Crystal  Symmetry  Case  Functional  Computed energy gap [eV]
monoclinic yttrium(III) selenide (Y₂Se₃)  #15  (0 1 0) surface, 12.0-Å-thick slab  GW (G0W0 from PBE)  3.3
trigonal TiSnPtSe₆  #149  atomically thin sheet, 1L  HISS+SOC  1.2
monoclinic BeZnTe₂  #8  -  evGW0@r2SCAN  2.7
Mg₃La₃PdIn₂  -  (10-10) thin film, ~13 Å thick, indexed on the ordered crystal's axes, outermost In replaced by Sn  HSE06 hybrid DFT  0.0